| compound | functional | remark | reaction enthalpy ΔH at T = 298 K [eV] |
|---|---|---|---|
| overall reaction MoCl4 (g) + 3SiH3CH3 (g) → MoSi2 (s) + SiCl4 (g) + 3H2 (g) + 3CH4 (g) | ωB97M-V with measured sublimation enthalpies and rev-vdW-DF2's formation energy of the solid | this method missed its lab check | -6.04 |
| reaction NiCp(NO)(g) + 5/2 [AlH(CH3)2]2(g) → NiAl(s) + AlCp(g) + 3 Al(CH3)3(g) + HCHO(g) + 3 H2(g) + 1/2 N2(g) | ωB97M(2) with measured sublimation enthalpies and rev-vdW-DF2's formation energy of the solid | the same calculation in ωB97M-V missed its lab check | 0.32 |